Calculated properties

reaction Ru(C2H5)Cp(CO)2* → RuCp(CO)2* + C2H5* on Ru(0001) precovered with 10.1 O per nm², slab cell with a surface area of 1.59 nm²; harmonic transition-state theory on r2SCAN+rVV10//rev-vdW-DF2 (remark: the same calculation in rev-vdW-DF2 missed its lab check on clean surfaces' barriers; may be too fast, as any rise to the separated fragments isn't counted); log10 of the forward rate constant in s⁻¹ (200 °C) 2.8; log10 of the forward rate constant in s⁻¹ (300 °C) 4.8; log10 of the forward rate constant in s⁻¹ (400 °C) 6.2
the reaction AlBr* → Al* + Br* on Mo(111); harmonic transition-state theory on optB88-vdW//rev-vdW-DF2 (remark: the same calculation in rev-vdW-DF2 missed its lab check on barriers); log10 of the forward rate constant in s⁻¹ (200 °C) 11.6; log10 of the forward rate constant in s⁻¹ (300 °C) 11.7; log10 of the forward rate constant in s⁻¹ (400 °C) 11.8; log10 of the backward rate constant in s⁻¹ (300 °C, per site at unit coverages) 7.3; log10 of the reaction probability per collision from the gas (300 °C) 0.0